Computed values

crystal; space group; case; functional; remark; result
orthorhombic MgSiN2; -; substitutional Y impurity at the Mg site (Y(Mg)), 1 in 8; HSE06; -; "lattice constant a 5.303 Å; lattice constant b 6.544 Å; lattice constant c 5.005 Å; mean distance from the doped site to its 4 nearest neighbours 2.305 Å; change in volume per atom 2.695 %"
LaY2Cu2Al7; C2/m; neutral Al vacancy (V(Al)) (7-fold site), 36-atom cell, from the pure elements; HSE06; doubtful: it includes the strain energy of another functional's geometry; defect formation energy 2.25 eV
ThSi2-type YSi2; -; substitutional Bi impurity at the Si site (Bi(Si)), 1 in 20; HSE06; -; density of states within about 0.4 eV of the Fermi level 0.323 states/eV per atom
Sn3Ge4; P-1; -; optPBE-vdW; -; density of states within about 0.4 eV of the Fermi level 0.084 states/eV per atom
SrAu2SiTe3Se; P1; -; PBEsol; -; bulk modulus 26 GPa
Ga5AlNP5; Pm; neutral N-on-P antisite (site 2 of 5), 24-atom cell; r2SCAN; -; "mean outward shift of the defect site's first shell of neighbours -0.286 Å; largest shift of a host atom 0.380 Å"
Li2CaZrAs4; P4mm; neutral As-on-Li antisite, 32-atom cell; r2SCAN; -; "mean outward shift of the defect site's first shell of neighbours 0.051 Å; largest shift of a host atom 0.148 Å"
beta-Ba2TiO4; -; substitutional Na impurity at the Ba site (Na(Ba)) (6-fold site), 1 in 8; HISS; -; "calculated widest gap near the Fermi level 3.111 eV; calculated gap between filled and empty levels 3.079 eV; net spin moment of the cell 1 μB; largest spin moment on one atom 0.793 μB"